Calculated properties

1. LaVO4 [P4/nbm, No. 125], conduction-band electrons: r2SCAN with spin–orbit coupling peak τ-scaled power factor σS²/τ at 300 K 12 ×10¹⁰ W/(m K² s), peak τ-scaled power factor σS²/τ at 600 K 27 ×10¹⁰ W/(m K² s), peak τ-scaled power factor σS²/τ at 900 K 34 ×10¹⁰ W/(m K² s)
2. Bi4Ti3O12 [Cc, No. 9], valence-band holes: HSE06 with spin–orbit coupling peak τ-scaled power factor σS²/τ at 300 K 8.5 ×10¹⁰ W/(m K² s), peak τ-scaled power factor σS²/τ at 600 K 11 ×10¹⁰ W/(m K² s), peak τ-scaled power factor σS²/τ at 900 K 13 ×10¹⁰ W/(m K² s)
3. Ga(NH3)F3 [Aem2, No. 39], valence-band holes: HSE06 with spin–orbit coupling (remark: The holes are so heavy that they may hop rather than move in bands, which the calculation assumes) peak τ-scaled power factor σS²/τ at 300 K 19 ×10¹⁰ W/(m K² s), peak τ-scaled power factor σS²/τ at 600 K 21 ×10¹⁰ W/(m K² s), peak τ-scaled power factor σS²/τ at 900 K 21 ×10¹⁰ W/(m K² s)
4. NiAs-type BaO, valence-band holes: r2SCAN with spin–orbit coupling peak τ-scaled power factor σS²/τ at 300 K 42 ×10¹⁰ W/(m K² s), peak τ-scaled power factor σS²/τ at 600 K 91 ×10¹⁰ W/(m K² s), peak τ-scaled power factor σS²/τ at 900 K 110 ×10¹⁰ W/(m K² s)
5. indium β-alumina (InAl11O17), valence-band holes: r2SCAN with spin–orbit coupling peak τ-scaled power factor σS²/τ at 300 K 9.5 ×10¹⁰ W/(m K² s), peak τ-scaled power factor σS²/τ at 600 K 12 ×10¹⁰ W/(m K² s), peak τ-scaled power factor σS²/τ at 900 K 12 ×10¹⁰ W/(m K² s)
6. BaCu2Se2 [I4/mmm, No. 139], valence-band holes: HSE06 with spin–orbit coupling (PF/τ)_max (300 K, abs(S) ≥ 100 μV/K) 4.4 ×10¹⁰ W/(m K² s)
7. BaCaGeS4 [P21/m, No. 11], valence-band holes: HSE06 with spin–orbit coupling peak τ-scaled power factor σS²/τ at 300 K 11 ×10¹⁰ W/(m K² s), peak τ-scaled power factor σS²/τ at 600 K 20 ×10¹⁰ W/(m K² s), peak τ-scaled power factor σS²/τ at 900 K 28 ×10¹⁰ W/(m K² s)
8. BaCu2P2S6 [P-1], holes: HSE06 with spin–orbit coupling peak τ-scaled power factor σS²/τ at 300 K 11 ×10¹⁰ W/(m K² s), peak τ-scaled power factor σS²/τ at 600 K 20 ×10¹⁰ W/(m K² s), peak τ-scaled power factor σS²/τ at 900 K 25 ×10¹⁰ W/(m K² s)